## B4 ZnO, C(O) center, charge +1, spin 3/2, about C3v symmetry, nucleus: Zn with 4 O at 1.96 to 1.98 Å, 3.8 Å from the atom with the most spin, mean of 3 alike
r2SCAN on HSE06 geometries results
remark: this charge is never the stable one
zinc-67 nuclear quadrupole coupling constant (NQCC): -2.55 MHz
spin density integrated over the atom's Voronoi cell: -0.001 electrons